## Mg2Ti4O9 in P-3c1
r2SCAN+U results
mean atomic volume: 10 Å³/atom